Calculated properties

According to r2SCAN, Mo_Sc substitution at the Σ5 (210)[001] STGB in Cu3Au-type Al3Sc (2.68 solute atoms/nm²) has a shortest Mo–Al interatomic distance of 2.65 Å and an additional expansion perpendicular to the boundary plane vs. the clean boundary of -0.02 Å.